Computed values

## vacancy-compensated Eu-doped Pca2₁ HfO2, Eu on 6.25% of cation sites and vacancies on 1.56% of O sites, stress-free, one Hf30Eu2O63 SQS, homogeneous ferroelectric reversal, oxygen shifting across the cation planes via the Pbcm phase
DFT (LDA) results
remark: the same calculation in r2SCAN+rVV10 missed its lab check; real films switch at far lower fields
E_c (intrinsic, max. path slope, forward): 18.8 MV/cm
intrinsic coercive field from the maximum slope of the switching path, backward: 18.6 MV/cm

## wurtzite AlN co-doped with Zn (8.33% of cation sites) and Ti (8.33% of cation sites), (0001) layer under equibiaxial strain of +1%, one Al40Zn4Ti4N48 special quasi-random cell, domain-wall-free polarity inversion through the h-BN-like layered structure
DFT-PBEsol results
remark: the same calculation in r2SCAN+rVV10 missed its lab check; real films switch at far lower fields
E_c (intrinsic, max. path slope, forward): 24.3 MV/cm
intrinsic coercive field from the maximum slope of the switching path, backward: 23.6 MV/cm

## wurtzite AlN co-doped with Mg (8.33% of cation sites) and Hf (8.33% of cation sites), (0001) layer under equibiaxial strain of 0%, one Al40Mg4Hf4N48 special quasi-random cell, domain-wall-free polarity inversion through the h-BN-like layered structure
r²SCAN+rVV10 results
remark: this method missed its lab check; real films switch at far lower fields
E_c (intrinsic, max. path slope, forward): 29.6 MV/cm
intrinsic coercive field from the maximum slope of the switching path, backward: 28.8 MV/cm

## vacancy-compensated Sc-doped Pca2₁ HfO2, Sc on 12.5% of cation sites and vacancies on 3.12% of O sites, (111) film, 0% biaxial strain, Hf28Sc4O62 SQS cell, homogeneous polarization switching via Pbcm with O crossing the cation planes
DFT-PBEsol results
remark: the same calculation in r2SCAN+rVV10 missed its lab check; real films switch at far lower fields
E_c (intrinsic, max. path slope, forward): 15.6 MV/cm
intrinsic coercive field from the maximum slope of the switching path, backward: 16.0 MV/cm

## wurtzite GaN with Sr on 4.17% of the cation sites and Ti on 4.17% of the cation sites, stress-free, one quasi-random Ga44Sr2Ti2N48 cell, uniform polarization reversal through the layered hexagonal structure
DFT-r2SCAN results
remark: the same calculation in r2SCAN+rVV10 missed its lab check; real films switch at far lower fields
E_c (intrinsic, max. path slope, forward): 37.4 MV/cm
intrinsic coercive field from the maximum slope of the switching path, backward: 37.7 MV/cm

## wurtzite ZnO with Be on 25% of the cation sites, (0001) film at -1% biaxial strain, one quasi-random Zn36Be12O48 cell, uniform polarization reversal through the layered hexagonal structure
r²SCAN+rVV10 results
remark: this method missed its lab check; real films switch at far lower fields
E_c (intrinsic, max. path slope, forward): 34.0 MV/cm
intrinsic coercive field from the maximum slope of the switching path, backward: 35.0 MV/cm

## wz-ZnO with In and compensating vacancies on 8.33% and 4.17% of the cation lattice sites, respectively, zero pressure, single Zn42In4O48 SQS realization, uniform (no nucleation or domain walls) switching through the layered hexagonal structure
DFT-PBEsol results
remark: the same calculation in r2SCAN+rVV10 missed its lab check; real films switch at far lower fields
E_c (intrinsic, max. path slope, forward): 13.1 MV/cm
intrinsic coercive field from the maximum slope of the switching path, backward: 13.3 MV/cm

## vacancy-compensated Pr-doped Pca2₁ HfO2, Pr on 6.25% of cation sites and vacancies on 1.56% of O sites, zero stress, single Hf30Pr2O63 SQS cell, homogeneous polarization switching with polar and spacer layers interchanged
DFT-PBEsol results
remark: the same calculation in r2SCAN+rVV10 missed its lab check; another path to the same state is lower; real films switch at far lower fields
E_c (intrinsic, max. path slope, forward): 14.9 MV/cm
intrinsic coercive field from the maximum slope of the switching path, backward: 11.6 MV/cm